DFT results

Rb$_{2}$BaCa$_{2}$HfO$_{6}$ (space group C2/m) by HSEsol -> ΔH$_{f}$ -2.73 eV/atom
SrCa$_{2}$MoO$_{6}$ (space group P$\bar{1}$) by r2SCANh -> ΔH$_{f}$ -2.88 eV/atom
Zr$_{19}$Te$_{20}$ (space group R3m) by GGA-PBEsol -> ΔH$_{f}$ -0.97 eV/atom
K5V2O6(O2)3 (space group P1) by r²SCAN -> ΔH$_{f}$ -1.76 eV/atom
CuTa$_{8}$Mo$_{7}$O$_{32}$ (space group Fmmm) by r2SCAN+U -> ΔH$_{f}$ -2.63 eV/atom
Zr3SiB4 (space group P-6m2) by r²SCAN -> ΔH$_{f}$ -0.92 eV/atom
MgHf$_{7}$C$_{4}$N$_{4}$ (space group R3m) by LDA -> ΔH$_{f}$ -1.46 eV/atom
CuZn$_{10}$GaS$_{12}$ (space group P31m) by r2SCANh -> ΔH$_{f}$ -0.95 eV/atom
Y3Os (space group Pnma) by r²SCAN -> ΔH$_{f}$ -0.24 eV/atom
GeTe (space group R$\bar{3}$m) by r²SCAN -> ΔH$_{f}$ -0.07 eV/atom [measured: GeTe (R3m): formation enthalpy -33.5 kJ/mol]
In3Nb2O4 (space group R-3m) by r2SCAN+rVV10 -> ΔH$_{f}$ -1.83 eV/atom
MoTe$_{6}$O$_{6}$F$_{30}$ (space group P$\bar{1}$) by r2SCAN+rVV10 -> ΔH$_{f}$ -2.09 eV/atom
KY$_{2}$Au$_{4}$ (space group I4/mmm) by r²SCAN -> ΔH$_{f}$ -0.73 eV/atom
CdI2-type HfS$_{2}$ by r2SCAN+D4 -> ΔH$_{f}$ -1.81 eV/atom
Cu$_{3}$O$_{2}$(O$_{2}$) (space group P2$_{1}$/c) by r2SCAN+U+rVV10 -> ΔH$_{f}$ -0.60 eV/atom
Ni$_{12}$Cu$_{2}$Al$_{13}$Ge$_{2}$ (space group P$\bar{3}$m1) by r²SCAN -> ΔH$_{f}$ -0.55 eV/atom
Th$_{6}$Pd$_{16}$Al$_{7}$ (space group Fm$\bar{3}$m) by r²SCAN -> ΔH$_{f}$ -0.88 eV/atom
Mn$_{9}$Al (space group P2$_{1}$) by r²SCAN -> ΔH$_{f}$ -0.06 eV/atom
Ti$_{9}$W$_{2}$O$_{24}$ (space group C2/m) by r2SCAN+U -> ΔH$_{f}$ -3.04 eV/atom
SrZnHf$_{2}$O$_{6}$ (space group P$\bar{1}$) by r²SCAN -> ΔH$_{f}$ -3.20 eV/atom
CsAuTe (space group Pmma) by r²SCAN -> ΔH$_{f}$ -0.84 eV/atom
Ba$_{2}$TaMoO$_{6}$ (space group Fm$\bar{3}$m) by r²SCAN -> ΔH$_{f}$ -2.99 eV/atom
SbP$_{8}$ (space group P$\bar{1}$) by r2SCAN+rVV10 -> ΔH$_{f}$ 0.01 eV/atom
BiHfS3Cl (space group Pnma) by r2SCAN+rVV10 -> ΔH$_{f}$ -1.26 eV/atom
Li$_{4}$RuH$_{4}$F (space group P$\bar{1}$) by r2SCAN+rVV10 -> ΔH$_{f}$ -0.77 eV/atom
MoTeF$_{10}$ (space group P2$_{1}$) by r2SCAN+rVV10 -> ΔH$_{f}$ -2.51 eV/atom
AlTaO$_{4}$ (space group P2/c) by r²SCAN -> ΔH$_{f}$ -3.20 eV/atom
Sr$_{6}$O$_{5}$(O$_{2}$) (space group P4/nmm) by r²SCAN -> ΔH$_{f}$ -2.76 eV/atom
V$_{2}$B$_{5}$ (space group Fmmm), nonmagnetic calculation by r²SCAN -> ΔH$_{f}$ -0.57 eV/atom
LaGa$_{6}$ (space group P4/nbm) by r²SCAN -> ΔH$_{f}$ -0.41 eV/atom
Mn$_{4}$GaSe$_{8}$ (space group F$\bar{4}$3m) by r²SCAN -> ΔH$_{f}$ -0.72 eV/atom
Ca$_{7}$Ta$_{8}$O$_{27}$ (space group R3m) by HSE06 -> ΔH$_{f}$ -3.07 eV/atom